DFT results

Compound & Symmetry & System & Theory & Remark & Isotropic ¹³C hyperfine coupling constant [MHz] & Dipolar ¹³C hyperfine coupling constant T (A∥ = a$_{iso}$ + 2T) [MHz] & N↑ − N↓ in the atom's Voronoi cell [electrons] \\
\hline
4H-SiC & - & C vacancy defect complexed with N on the C site, 4H polytype, charge 0, spin 1/2, on the hexagonal site of C and the quasi-cubic site of C, about Cs symmetry, nucleus: C with 4 Si at 1.87 to 2.01 Å, 3.43 Å from the atom with the most spin, mean of 2 alike & PBEsol on HSE06 geometries & - & 31.8 & 4.38 & 0.046 \\
C & Fd-3m & vacancy of C next to a vacancy of C, charge +1, spin 1/2, about Cs symmetry, nucleus: C with 4 C at 1.54 to 1.56 Å, 4.4 Å from the atom with the most spin & DD-PBE0 on HSE06 geometries & may be spin-contaminated & -12.6 & -2.19 & -0.018 \\